Simulation summary

wurtzite ZnO (space group P63mc), In on Zn's site next to Li on Zn's site, charge 0; r2SCAN (remark: such values missed their lab check, which had only other elements); initial-state ΔBE(Zn 2p) vs. defect-free crystal (single atom at r = 2.8 Å from defect center) 0.04 eV; initial-state ΔBE(Zn 2p) vs. defect-free crystal (single atom at r = 3.8 Å from defect center) -0.03 eV; Zn 2p ΔBE (initial state, defective minus perfect crystal, 2-atom average at 4.2 Å from the defect center) -0.20 eV; Zn 2p ΔBE (initial state, defective minus perfect crystal, 2-atom average at 4.5 Å from the defect center) -0.20 eV